Computed values

| Formula | Space group | Method | Remark | Result |
|---|---|---|---|---|
| monoclinic Ag2SnTe3 | Cc, monoclinic | MACE-MPA-0 (machine-learned potential) | without LO-TO splitting | highest phonon wavenumber at q = 0 (without LO–TO splitting) 163 cm⁻¹ |
| trigonal LaY2AlO6 | P3m1, trigonal | r²SCAN | - | theoretical Eg (direct) 3.872 eV |